subsurface interstitial N under the Si-terminated hexagonal MoSi2(10-11) surface (the most weakly bound atom of an adsorbed layer of 9.8 N atoms/nm² (7 per cell), with the others left on the surface, most stable site up to 2.15 Å deep) was studied in RPBE on rescaled rev-vdW-DF2 geometries (remark: the same calculation in rev-vdW-DF2 missed its lab check on pure metals; the layer reconstructs the surface, and other reconstructions may be lower; a whole plane shifted sideways, so it may depend on the slab's size), where its energy relative to N on the surface equals -0.02 eV.
subsurface interstitial N under the Si/Ti-terminated C54-TiSi2(131) surface (axes a < b < c, the most weakly bound atom of an adsorbed layer of 5.4 N atoms/nm² (4 per cell), with the others left on the surface, most stable site up to 2.15 Å deep) was studied in rev-vdW-DF2 (remark: this method missed its lab check on pure metals; metastable, as a structure with a displaced host atom lies lower), where its energy relative to N on the surface equals 0.90 eV.
Within RPBE on rescaled rev-vdW-DF2 geometries, subsurface nitrogen occupying an interstitial position in Si-terminated NbSi₂(10-12) (N coverage 4.9 atoms/nm² (5 per cell), most weakly bound atom at its most stable subsurface site within 2.15 Å of the surface, the rest staying adsorbed) (remark: the same calculation in rev-vdW-DF2 missed its lab check on pure metals) is found to have an energy relative to N on the surface of 0.60 eV.